Computed values

Calculations on tantalum incorporated on the hafnium sublattice (TaHf) (next to 6 C) in trigonal HfZrCN [P3m1, trigonal] (substitution level 1/8) with PET-OMAD-S (machine-learned potential) yield an energy of substitution of 0.05 eV.
Calculations on Al substituting for Sn (next to 3 S and 3 Te) in Pb4Sn3S2Te5 [P1] (1 in 6) with HSE06 yield a calculated max. energy gap near E_F of 0.470 eV and a calculated energy of the lowest unoccupied state relative to the highest occupied state of 0.000 eV.